Calculated properties

formula, space group, case, functional, remark, result
ZrNbNi6, Pmm2, -, r2SCAN, -, ρ_calc 8.94 g/cm³; cohesive energy 5.32 eV atom⁻¹; DOS at E_F 0.573 per eV per atom
CaLaN3, I41md, (101)-oriented surface, r2SCAN, may be polar, E_surf 0.88 J/m^2